Calculations on C3Cu2S3 (space group No. 2) with r²SCAN+SOC yield a density of states within about 0.4 eV of the Fermi energy of 0.201 states/eV per atom.
Calculations on Sn substituting for Ta in TaFeRhZn (space group F-43m) (1 in 8) with DFT-PBEsol yield a density of states within about 0.4 eV of the Fermi energy of 0.414 states/eV per atom.
Calculations on Zr_{Sc} in InRu3Sc4 (space group No. 123) (1 in 16) with DFT-r2SCAN yield a density of states within about 0.4 eV of the Fermi energy of 0.493 states/eV per atom.
Calculations on Sb substituting for Se (site 3 of 4) in TiMo3Se8 (space group Pmm2) (1 in 16) with rVV10 yield a density of states within about 0.4 eV of the Fermi energy of 0.586 states/eV per atom.
Calculations on a neutral Te-on-In antisite (site 1 of 2) in NiIn2Te4 (space group I-4) (35-atom cell) with DFT-r2SCAN yield a density of states within about 0.4 eV of the Fermi energy of 0.694 states/eV per atom.
Calculations on Mg3AgIn (space group Pm-3m) with DFT-HSE06 yield a density of states within about 0.4 eV of the Fermi energy of 0.291 states/eV per atom.
Calculations on a neutral Mo vacancy in ZrWMo2S8 (space group P-6m2) (36-atom cell) with rVV10 yield a density of states within about 0.4 eV of the Fermi energy of 0.195 states/eV per atom.
With SCAN+rVV10, we obtain for a neutral Kr interstitial in Mg3Si2 (space group P4/mbm) (40-atom cell) a density of states within about 0.4 eV of the Fermi energy of 0.270 states/eV per atom.
Calculations on neutral V_{Mn} in Mn2SbTi (space group No. 225) (32-atom cell) with r²SCAN+rVV10 (remark: doubtful) yield a density of states within about 0.4 eV of the Fermi energy of 0.414 states/eV per atom, a spin polarisation of the electronic states near the Fermi level of -39.29 %, a M_tot per cell of 36.94 μ_B and a maximum site-projected spin moment of 3.482 μ_B.
Calculations on Cr_{Mn} in B2CoMn (space group No. 26) (25% Cr) with OFR2 yield a density of states within about 0.4 eV of the Fermi energy of 0.700 states/eV per atom, a spin polarisation of the electronic states near the Fermi level of -16.49 %, a M_tot per cell of 7.475 μ_B and a maximum site-projected spin moment of 1.844 μ_B.
Calculations on BiC2V5Zr6 (space group No. 8) (close pair) with DFT-HSE06 (remark: doubtful: the cells may differ in a second way, such as a distortion that only some of them made, so their differences needn't come from the stated change) yield a density of states within about 0.4 eV of the Fermi energy of 0.662 states/eV per atom.
Calculations on As_{S} (site 2 of 3) in Hf3S3Se7Ta2 (space group No. 156) (1 in 9) with HSE06+D3(BJ) yield a density of states within about 0.4 eV of the Fermi energy of 0.267 states/eV per atom.
Calculations on dichromium carbide (space group No. 140) with DFT-PBEsol yield a density of states within about 0.4 eV of the Fermi energy of 0.872 states/eV per atom.
Calculations on In_{Fe} (next to 4 Fe and 4 Ge) in Fe3Ge (space group No. 225) (16.7% In) with DFT-PBEsol yield a density of states within about 0.4 eV of the Fermi energy of 0.966 states/eV per atom, a spin polarisation of the electronic states near the Fermi level of -49.27 %, a M_tot per cell of 10.23 μ_B and a maximum site-projected spin moment of 2.333 μ_B.
Calculations on N_{C} (next to 6 Zr) in C2S2YZr3 (space group No. 156) (1 in 8) with DFT-HSE06 yield a density of states within about 0.4 eV of the Fermi energy of 0.249 states/eV per atom.
With DFT-r2SCAN, we obtain for NNbTi3 (space group No. 221) a density of states within about 0.4 eV of the Fermi energy of 0.617 states/eV per atom.